DFT results

Calculations on TiCoPtAl (F-43m) (+2.4% uniaxial strain along [001], other dimensions held) with DFT (PBEsol) yield an average nearest-neighbor distance of 2.626 Å, a shortest Ti nearest-neighbour distance of 2.626 Å and a longest Ti bond length in the first coordination shell of 2.626 Å.